Crystal & Theory & Energy per unit interface area [J m-2] \\
\hline
Ag–InGaP$_{2}$(110) interface & r2SCAN & 0.765 \\
Tm–SiGe(110) interface & r2SCAN & -2.84 \\
Al–BeTe(001) interface & r2SCAN & 0.698 \\
In–GaAs(001) interface & r2SCAN & 0.284 \\
K–GaAs(001) interface & r2SCAN & -0.234 \\
Er$_{5}$Si$_{3}$–Si(001) interface & r2SCAN & 0.708 \\
RuO$_{2}$–InP(001) interface & r2SCAN & -2.30 \\
Lu–BP(001) interface & r2SCAN & -0.769 \\
Mo$_{2}$C–InP(110) interface & r2SCAN & 1.27 \\
Tb–GaAs(110) interface & r2SCAN & -3.13 \\
Au on AlAs(110) & r2SCAN & 0.573 \\
Sn on In2AsP(110) & r2SCAN & 0.377 \\
NbGe$_{2}$–Si(110) interface & r2SCAN & 0.953 \\
ZrGe–Si(001) interface & r2SCAN & 0.795 \\
Rh$_{2}$Si–InAs(110) interface & r2SCAN & 0.983 \\
Ti$_{3}$SiC$_{2}$–AlGaAs$_{2}$(001) interface & r2SCAN & -0.612 \\